Calculated properties

At the r2SCAN+rVV10 level, the ligand transfer F* + SiCl2(CH3)2 → Cl* + SiFCl(CH3)2, which hands Cl to a top Si atom (originally bonded to 3 O and 1 F) on F-covered α-cristobalite SiO2(101), 4.9 F per nm² (1.63 nm^2 surface supercell) (remark: this method missed its lab check on barriers) shows an energy barrier from the adsorbed state of 1.92 eV, a relative energy of the transition state, with the separated reactants as zero of 1.51 eV, a reverse activation energy from the adsorbed products of 1.77 eV and an effective barrier including desorption, defined as the largest rise from any state to a later state of 1.92 eV.

According to rev-vdW-DF2//PBE0-D3(BJ), the gas-phase reaction SiI3CH3 → CH3 + SiI3 (remark: not checked against measurements) has a ΔH_rxn at 298 K of 326.8 kJ/mol.